{"compound": "orthorhombic Rh2PtCaO6", "space_group": "Cmcm", "method": "r²SCAN", "net moment [μB per atom]": 0.00}
{"compound": "cubic PbAuHo", "space_group": "F-43m", "method": "r²SCAN", "remark": "4f moments left out", "net moment [μB per atom]": 0.00}
{"compound": "tetragonal Ir2Mg2Ba", "space_group": "P4/mmm", "method": "GGA-PBEsol", "net moment [μB per atom]": 0.00}
{"compound": "orthorhombic disilver trioxide", "space_group": "Fdd2", "method": "r²SCAN", "net moment [μB per atom]": 0.00}